PBEsol run on diamond cubic Si, point defect Pt_i, charge-neutral (remark: from a small supercell, whose images affect the defect strongly; rough, as an atom is too loosely held to be harmonic; rough, as it relaxed to another structure than r2SCAN's; that move may be an artifact of one k-point; rough, as its distortion may be an artifact of one k-point) finished: on-site IFC of Pt (softest axis) = 1.9 eV/Å², Pt self-force constant in the principal direction of intermediate stiffness = 10.3 eV/Å², on-site spring constant k_max of platinum in the direction of greatest stiffness = 12.2 eV/Å²